Computed values

According to HSE06 on r²SCAN+rVV10 geometries, 2L MoSSe (SMoSe–SeMoS, AbA BcB stacking) (compressive normal stress of 8 GPa across the layers, letters run bottom to top, capital letters denote anions) (remark: not checked against measurements) has a splitting of the top two valence bands at K of 140 meV and a mean electrostatic potential at the upper layer's atoms minus the lower's of -101.6 mV.